Calculated properties

1. CdNiSn2N4 (I-4), 1 + 1 superlattice: PBEsol density of states within about 0.4 eV of the Fermi energy 0.342 states/eV per atom, electron spin polarization in an energy window around EF -77.09 %, highest spin moment of any atom 1.337 Bohr magnetons